| compound | symmetry | case | method | remark | result |
|---|---|---|---|---|---|
| amorphous indium gallium zinc oxide with an atomic ratio of In:Ga:Zn = 2:1:2 | - | O atom (bonded to 3 In; 3.78 Å from the defect) at interstitial H (charge +1; as a hydroxyl; nearest metals In at 2.6 Å, In at 2.7 Å, Zn at 2.7 Å, Zn at 2.8 Å and Zn at 3.0 Å) | LAK on r2SCAN geometries | such values missed their lab check; a learned potential made the glass | ¹⁷O quadrupolar coupling constant C_Q 5.27 MHz |
| the (11-29)[1-100] symmetric tilt grain boundary in hcp Ru | - | - | r2SCAN meta-GGA | - | site-to-nucleus distance of the largest interstitial site 2.17 Å |
| intermediate in the gas-phase exchange of ligands between MoF6 and BCl3 to give MoClF5 and BCl2F | - | singlet state, old and new bonds both present | PW6B95-D3(BJ)//ωB97X-D3(BJ) | not checked against measurements | H_rel (298 K, separated reactants as zero) 37.0 kJ mol⁻¹ |
| the reaction CH2CO* → CHCO* + H* on Mo(110) | - | - | rev-vdW-DF2 | not checked against measurements | reaction energy for separately adsorbed reactants and products -0.57 eV |
| aqueous cleavage of the Si-N bond of Si(NH2)2(OH)-NHSiH3 (a cluster model of silicon nitride) by acetic acid | - | 3 additional explicit water molecules, 1 M etchant, associative mechanism | PBE0-D3(BJ)/SMD//B3LYP-D4 | this method missed its lab check; in ωB97M-V/SMD it lies below a neighboring minimum, so is no barrier from that side | TS3 free energy referenced to the free reactants (H transfer, 25 °C) -16.1 kJ mol⁻¹ |
| zinc-blende Ge0.5Si0.5 | - | substitutional hafnium impurity at the germanium site, each chemical potential set to the energy per atom of the pure element | rev-vdW-DF2 with HSE06 band edges | not checked against measurements | formation energy ΔE_f with the Fermi level at the center of the bandgap 2.34 eV; defect charge state q (E_F at midgap) 0.00 e |
| ZnInGaO4 | R3m | Co on Ga's site, ordered model, neutral, 2 unpaired electrons, averaged over directions | PBEsol (partly with r2SCAN force constants) + T-matrix and Boltzmann transport | the same calculation in r2SCAN missed its lab check; leaves out scattering by the defect's spin or reorientation; the real, disordered material conducts heat much less well | κ_L at 300 K with 1 × 10¹⁷ defects/cm³ 23.2 W m⁻¹ K⁻¹; 300 K lattice thermal conductivity at a defect density of 1E18 cm-3 23.2 W m⁻¹ K⁻¹; κ_L at 300 K with 1 × 10¹⁹ defects/cm³ 23.2 W m⁻¹ K⁻¹; κ_L at 300 K with 1 × 10²⁰ defects/cm³ 22.8 W m⁻¹ K⁻¹; lattice thermal conductivity (LTC) with 1 × 10^21 defects/cm^3 at T = 300 K 20.2 W m⁻¹ K⁻¹ |
| C54 TiGe2 | No. 70 | a < b < c axis setting | DFT (PBEsol) | not checked against measurements | (ħω_p,a)² 25.2 eV²; square of the intraband plasma energy along the b axis 24.1 eV²; (ħω_p,c)² 22.6 eV² |